Computed values

(010)-oriented orthorhombic ordered PtSi$_{0.5}$Ge$_{0.5}$ surface (#26), 6.1 Å slab / DFT-PBE / mean distance to the closest neighbouring atom: 2.384 Å / slab thickness between the outermost nuclei: 4.535 Å / separation of the closest pair of atoms: 2.330 Å
cubic SrB$_{6}$ (strontium hexaboride) (#221), (110) face, 11.8 Å slab / DFT-PBEsol / mean distance to the closest neighbouring atom: 1.872 Å / slab thickness between the outermost nuclei: 10.55 Å / separation of the closest pair of atoms: 1.631 Å
PtNiSi2 (Pmn21), (010) surface, 10.8 Å film / DFT-PBE / mean distance to the closest neighbouring atom: 2.352 Å / slab thickness between the outermost nuclei: 9.740 Å / separation of the closest pair of atoms: 2.299 Å
monoclinic ordered Sb$_{2}$Se$_{1.5}$Te$_{1.5}$ (#6), free-standing 2D crystal, 2-layer-thick film / r2SCAN+D3(BJ) / mean distance to the closest neighbouring atom: 2.842 Å / vertical distance between the top and bottom atoms: 17.40 Å / mean interlayer d-spacing: 10.04 Å
(110)-oriented monoclinic Ni$_{3}$Al$_{4}$ surface (#12), 10.8 Å slab / DFT-PBEsol / mean distance to the closest neighbouring atom: 2.362 Å / slab thickness between the outermost nuclei: 9.194 Å / separation of the closest pair of atoms: 2.312 Å
PdAu (P4/nmm), (100) surface, 7.2 Å film / DFT-PBE / mean distance to the closest neighbouring atom: 2.745 Å / slab thickness between the outermost nuclei: 5.770 Å / separation of the closest pair of atoms: 2.685 Å
(100)-oriented tetragonal TiNbO$_{4}$ surface (#119), 7.8 Å slab / DFT-PBEsol / mean distance to the closest neighbouring atom: 1.875 Å / slab thickness between the outermost nuclei: 6.189 Å / separation of the closest pair of atoms: 1.777 Å
(010)-oriented orthorhombic BeZn$_{2}$S$_{2}$Se surface (#44), 5.6 Å slab / DFT-r2SCAN / mean distance to the closest neighbouring atom: 2.185 Å / slab thickness between the outermost nuclei: 3.725 Å / separation of the closest pair of atoms: 2.115 Å
(100)-oriented tetragonal YCu$_{2}$Ge$_{2}$ surface (#139), 8.0 Å slab / DFT-PBEsol / mean distance to the closest neighbouring atom: 2.507 Å / slab thickness between the outermost nuclei: 6.508 Å / separation of the closest pair of atoms: 2.365 Å
(110)-oriented tetragonal CoFe$_{3}$ surface (#123), 5.9 Å slab / DFT-PBEsol / mean distance to the closest neighbouring atom: 2.393 Å / slab thickness between the outermost nuclei: 3.986 Å / separation of the closest pair of atoms: 2.355 Å
(100)-oriented tetragonal NaCuSe surface (#129), 6.0 Å slab / DFT-r2SCAN / mean distance to the closest neighbouring atom: 2.546 Å / slab thickness between the outermost nuclei: 4.472 Å / separation of the closest pair of atoms: 2.394 Å
(100)-oriented tetragonal YSc$_{2}$InN$_{4}$ surface (#119), 9.3 Å slab / DFT-PBEsol / mean distance to the closest neighbouring atom: 2.211 Å / slab thickness between the outermost nuclei: 7.140 Å / separation of the closest pair of atoms: 2.140 Å
NiRu (P4/mmm), (101) surface, 17.0 Å film / DFT-PBE / mean distance to the closest neighbouring atom: 2.544 Å / slab thickness between the outermost nuclei: 14.78 Å / separation of the closest pair of atoms: 2.473 Å
TaVP2 (Imm2), (100) surface, 6.5 Å film / DFT-PBE / mean distance to the closest neighbouring atom: 2.371 Å / slab thickness between the outermost nuclei: 5.257 Å / separation of the closest pair of atoms: 2.265 Å
(010)-oriented monoclinic MgSb$_{2}$ surface (#11), 4.0 Å slab / DFT-PBEsol / mean distance to the closest neighbouring atom: 2.785 Å / slab thickness between the outermost nuclei: 1.956 Å / separation of the closest pair of atoms: 2.754 Å
rhombohedral NaLaO$_{2}$ (sodium lanthanum oxide) (#166), (11$\bar{2}$0) face, 5.5 Å slab / DFT-PBEsol / mean distance to the closest neighbouring atom: 2.318 Å / slab thickness between the outermost nuclei: 3.533 Å / separation of the closest pair of atoms: 2.238 Å
(001)-oriented orthorhombic Ta$_{2}$NbGe$_{6}$ surface (#21), 20.2 Å slab / DFT-PBEsol / mean distance to the closest neighbouring atom: 2.623 Å / slab thickness between the outermost nuclei: 18.40 Å / separation of the closest pair of atoms: 2.553 Å
(100)-oriented orthorhombic WCrSi$_{4}$ surface (#65), 9.0 Å slab / DFT-PBE (remark: doubtful) / mean distance to the closest neighbouring atom: 2.491 Å / slab thickness between the outermost nuclei: 6.874 Å / separation of the closest pair of atoms: 2.431 Å
(001)-oriented monoclinic Nb$_{2}$W$_{3}$Mo$_{2}$ surface (#12), 14.0 Å slab / DFT (LDA) / mean distance to the closest neighbouring atom: 2.637 Å / slab thickness between the outermost nuclei: 12.60 Å / separation of the closest pair of atoms: 2.496 Å
(111)-oriented AuCu3-type LuPd$_{3}$ surface, 9.3 Å slab / DFT-PBEsol / mean distance to the closest neighbouring atom: 2.792 Å / slab thickness between the outermost nuclei: 6.871 Å / separation of the closest pair of atoms: 2.791 Å
(100)-oriented tetragonal FeCoNi surface (#107), 4.9 Å slab / DFT-PBEsol / mean distance to the closest neighbouring atom: 2.347 Å / slab thickness between the outermost nuclei: 3.530 Å / separation of the closest pair of atoms: 2.262 Å
hexagonal ordered In$_{0.5}$Ga$_{0.5}$S (#186), free-standing 2D crystal, 3-layer-thick film / PBE+D3(BJ) / mean distance to the closest neighbouring atom: 2.446 Å / vertical distance between the top and bottom atoms: 20.84 Å / mean interlayer d-spacing: 7.949 Å
In$_{2}$GaAl$_{3}$Te$_{6}$, free-standing 2D crystal / DFT-PBE / mean distance to the closest neighbouring atom: 2.662 Å / vertical distance between the top and bottom atoms: 5.252 Å / lattice parameter a: 7.278 Å / mean bond length at the Ga site for 4-fold coordination: 2.649 Å / mean bond length at the In site for 4-fold coordination: 2.808 Å
(11$\bar{2}$0)-oriented rhombohedral In$_{2}$Ga$_{2}$AlP$_{5}$ surface (#160), 8.0 Å slab / DFT-PBE / mean distance to the closest neighbouring atom: 2.412 Å / slab thickness between the outermost nuclei: 6.946 Å / separation of the closest pair of atoms: 2.338 Å
PdS2 (Pbca), (100) surface, 8.3 Å film / DFT (LDA) / mean distance to the closest neighbouring atom: 2.134 Å / slab thickness between the outermost nuclei: 6.401 Å / separation of the closest pair of atoms: 2.032 Å
(100)-oriented monoclinic VWSi$_{4}$ surface (#12), 7.9 Å slab / DFT-PBE / mean distance to the closest neighbouring atom: 2.516 Å / slab thickness between the outermost nuclei: 6.285 Å / separation of the closest pair of atoms: 2.494 Å
NiFe, (101) film, about 10 Å thick ({111} on the underlying cubic axes), with Al for the outermost Fe / DFT-PBEsol / mean distance to the closest neighbouring atom: 2.450 Å / vertical distance between the top and bottom atoms: 8.322 Å / first-neighbor distance from a substitutional site to the film's host atoms: 2.482 Å
(100)-oriented MnP-type palladium monosilicide surface (#62), 11.1 Å slab / DFT-PBEsol / mean distance to the closest neighbouring atom: 2.408 Å / slab thickness between the outermost nuclei: 10.02 Å / separation of the closest pair of atoms: 2.361 Å
Sn$_{3}$Se$_{3}$S$_{2}$O, free-standing 2D crystal / DFT-PBEsol / mean distance to the closest neighbouring atom: 2.419 Å / vertical distance between the top and bottom atoms: 3.263 Å / lattice parameter a: 6.302 Å / lattice parameter b: 6.303 Å / mean bond length at the Se site for 3-fold coordination: 2.682 Å / mean bond length at the O site for 3-fold coordination: 2.166 Å
(11$\bar{2}$0)-oriented rhombohedral Pb$_{4}$CdSTe$_{4}$ surface (#160), 6.6 Å slab / DFT-r2SCAN / mean distance to the closest neighbouring atom: 2.854 Å / slab thickness between the outermost nuclei: 4.672 Å / separation of the closest pair of atoms: 2.643 Å
(11$\bar{2}$0)-oriented rhombohedral ordered K$_{0.5}$Na$_{0.5}$F surface (#166), 3.5 Å slab / DFT-PBEsol / mean distance to the closest neighbouring atom: 2.242 Å / slab thickness between the outermost nuclei: 2.041 Å / separation of the closest pair of atoms: 2.165 Å
(10$\bar{1}$0)-oriented 2H-zinc sulphide surface, 9.8 Å slab / DFT-r2SCAN / mean distance to the closest neighbouring atom: 2.273 Å / slab thickness between the outermost nuclei: 8.017 Å / separation of the closest pair of atoms: 2.204 Å